am-SiO2 with a surface OH concentration of 4.1 per nm², C atom (in a molecule with no bond to the surface; bonded to 3 H and C; C-C 1.50 Å; one of 2 alike) of intact adsorbed (2,4-dimethylpentadienyl)(ethylcyclopentadienyl)ruthenium, adsorption density 0.69 nm⁻²
functional: r2SCAN ΔSCF on r2SCAN+rVV10 geometries
remark: not checked against measurements; one small patch, and a learned potential made the glass; the surface is metastable, as it has a lower form
core-level C 1s binding-energy shift (relative to C bonded to 3 H and C in gaseous Ru(EtCp)(dmpd), C-C 1.50 Å): 0.08 eV
initial-state part of the C 1s shift (relative to C bonded to 3 H and C in gaseous Ru(EtCp)(dmpd), C-C 1.50 Å): 0.56 eV
final-state (screening) part of the C 1s shift (relative to C bonded to 3 H and C in gaseous Ru(EtCp)(dmpd), C-C 1.50 Å): -0.48 eV